First-principles data

Formula & Space group & System & Method & Remark & Surface energy [J/m2] \\
\hline
α-MoB2 & P6/mmm & (11-20) surface, 13.6 Å film & LDA & doubtful: it includes the strain energy of another functional's geometry & 2.8 \\
ClIn & #63 & (001) slab, 11.3 Å thick & PET-OMAD-S (machine-learned potential) & - & 0.2 \\